DFT results

r2SCAN+rVV10 gives triclinic SbH3SO4F6 [P-1, no. 2] a stiffness coefficient c24 of -1.4 GPa, a stiffness coefficient c25 of -1.6 GPa, a stiffness coefficient c26 of 1.9 GPa, a stiffness coefficient c34 of -0.3 GPa, a stiffness coefficient c35 of -0.3 GPa and a stiffness coefficient c36 of 2.7 GPa.
r²SCAN gives monoclinic LuCuW2O8 [P2/c, no. 13] a stiffness coefficient c44 of 35.0 GPa, a stiffness coefficient c55 of 48.7 GPa, a stiffness coefficient c66 of 58.6 GPa, a stiffness coefficient c15 of -12.0 GPa, a stiffness coefficient c25 of 21.5 GPa and a stiffness coefficient c35 of -7.0 GPa.
r²SCAN gives orthorhombic ScNbCo2Bi2 [Pmn2_1, no. 31] a stiffness coefficient c11 of 211 GPa, a stiffness coefficient c12 of 98.0 GPa, a stiffness coefficient c13 of 66.1 GPa, a stiffness coefficient c22 of 209 GPa, a stiffness coefficient c23 of 68.0 GPa and a stiffness coefficient c33 of 243 GPa.
r2SCAN+rVV10 gives monoclinic Ag2In2SiSe6 [Cc, no. 9] a stiffness coefficient c44 of 16.9 GPa, a stiffness coefficient c55 of 18.1 GPa, a stiffness coefficient c66 of 17.2 GPa, a stiffness coefficient c15 of -1.7 GPa, a stiffness coefficient c25 of 0.0 GPa and a stiffness coefficient c35 of -1.7 GPa.
r²SCAN gives monoclinic Ta2Fe3Pt4 [C2/m, no. 12] a stiffness coefficient c46 of 8.4 GPa.
r²SCAN predicts that cubic Cu4AgSn [F-43m, no. 216] has a stiffness coefficient c11 of 160 GPa, a stiffness coefficient c12 of 105 GPa and a stiffness coefficient c44 of 40.0 GPa.
r²SCAN predicts that cubic BaCoGa3 [Pm-3m, no. 221] has a stiffness coefficient c11 of 172 GPa, a stiffness coefficient c12 of 19.3 GPa and a stiffness coefficient c44 of 35.3 GPa.
r2SCAN+rVV10 gives orthorhombic CsErCdTe3 [Cmcm, no. 63] a stiffness coefficient c44 of 9.4 GPa, a stiffness coefficient c55 of 18.6 GPa and a stiffness coefficient c66 of 14.8 GPa.
r2SCAN+rVV10 gives triclinic C12H8N2NaO8P [P-1, no. 2] a stiffness coefficient c11 of 38.2 GPa, a stiffness coefficient c12 of 6.5 GPa, a stiffness coefficient c13 of 11.1 GPa, a stiffness coefficient c22 of 99.0 GPa, a stiffness coefficient c23 of 1.3 GPa and a stiffness coefficient c33 of 29.1 GPa.
r²SCAN gives orthorhombic RbAu3Ga2 [Pnma, no. 62] a stiffness coefficient c44 of 23.6 GPa, a stiffness coefficient c55 of 20.9 GPa and a stiffness coefficient c66 of 26.8 GPa.
r²SCAN predicts that Cr3Al8 [C2/m] has a stiffness coefficient c11 of 231 GPa, a stiffness coefficient c12 of 43.7 GPa, a stiffness coefficient c13 of 34.5 GPa, a stiffness coefficient c22 of 173 GPa, a stiffness coefficient c23 of 69.4 GPa and a stiffness coefficient c33 of 181 GPa.
r²SCAN gives tetragonal CaFe4Al8 [I4/mmm, no. 139] a stiffness coefficient c11 of 252 GPa, a stiffness coefficient c12 of 22.8 GPa, a stiffness coefficient c13 of 30.5 GPa, a stiffness coefficient c33 of 256 GPa, a stiffness coefficient c44 of 63.8 GPa and a stiffness coefficient c66 of 67.1 GPa.
r²SCAN gives CsRbIn2Pb2 [P4mm] a stiffness coefficient c11 of 34.2 GPa, a stiffness coefficient c12 of 14.9 GPa, a stiffness coefficient c13 of 7.9 GPa, a stiffness coefficient c33 of 18.3 GPa, a stiffness coefficient c44 of 5.1 GPa and a stiffness coefficient c66 of 16.3 GPa.
r2SCAN+rVV10 gives BaTbAgS3 [C2/m] a stiffness coefficient c11 of 108 GPa, a stiffness coefficient c12 of 36.3 GPa, a stiffness coefficient c13 of 41.5 GPa, a stiffness coefficient c22 of 113 GPa, a stiffness coefficient c23 of 49.2 GPa and a stiffness coefficient c33 of 103 GPa.
r²SCAN gives cubic Sc4Pd7Ga6 [Im-3m, no. 229] a stiffness coefficient c11 of 191 GPa, a stiffness coefficient c12 of 96.8 GPa and a stiffness coefficient c44 of 72.6 GPa.
r²SCAN gives Zr6MoTe2 [P-62m] a stiffness coefficient c11 of 171 GPa, a stiffness coefficient c12 of 80.2 GPa, a stiffness coefficient c13 of 86.4 GPa, a stiffness coefficient c33 of 170 GPa and a stiffness coefficient c44 of 65.5 GPa.
r²SCAN predicts that Ba4PdCu3 [Pmm2] has a stiffness coefficient c44 of 11.4 GPa, a stiffness coefficient c55 of 13.1 GPa and a stiffness coefficient c66 of 12.0 GPa.
r²SCAN predicts that orthorhombic Ca4Cu3Au [Pmm2, no. 25] has a stiffness coefficient c44 of 25.7 GPa, a stiffness coefficient c55 of 24.9 GPa and a stiffness coefficient c66 of 22.7 GPa.
r2SCAN+rVV10 gives monoclinic AgAsSe3F6 [C2/m, no. 12] (remark: elastically unstable) a stiffness coefficient c46 of 3.2 GPa.
r²SCAN gives orthorhombic VNiPt2 [Pmmn, no. 59] a stiffness coefficient c11 of 431 GPa, a stiffness coefficient c12 of 154 GPa, a stiffness coefficient c13 of 203 GPa, a stiffness coefficient c22 of 496 GPa, a stiffness coefficient c23 of 164 GPa and a stiffness coefficient c33 of 398 GPa.
r2SCAN+rVV10 gives orthorhombic divanadium pentoxide (V2O5) [Pnma, no. 62] a stiffness coefficient c44 of 32.4 GPa, a stiffness coefficient c55 of 27.4 GPa and a stiffness coefficient c66 of 39.3 GPa.
r2SCAN+rVV10 gives orthorhombic Hg3SeS2 [Cmc2_1, no. 36] a stiffness coefficient c11 of 76.7 GPa, a stiffness coefficient c12 of 52.1 GPa, a stiffness coefficient c13 of 44.9 GPa, a stiffness coefficient c22 of 75.2 GPa, a stiffness coefficient c23 of 45.1 GPa and a stiffness coefficient c33 of 88.4 GPa.
r2SCAN+rVV10 gives triclinic C8H16CuN8Pt [P-1, no. 2] a stiffness coefficient c11 of 26.1 GPa, a stiffness coefficient c12 of 9.5 GPa, a stiffness coefficient c13 of 12.0 GPa, a stiffness coefficient c22 of 15.8 GPa, a stiffness coefficient c23 of 10.1 GPa and a stiffness coefficient c33 of 25.4 GPa.
r2SCAN+U gives Ni3Mo2O8(TeO3) [C2/m] a stiffness coefficient c11 of 189 GPa, a stiffness coefficient c12 of 88.9 GPa, a stiffness coefficient c13 of 67.3 GPa, a stiffness coefficient c22 of 189 GPa, a stiffness coefficient c23 of 66.2 GPa and a stiffness coefficient c33 of 156 GPa.